DFT results

Na₂LiPb [F4̄3m] | LDA | energy of formation: -0.21 eV/atom
MgCuPtAl [F4̄3m] | rVV10 | energy of formation: -0.59 eV/atom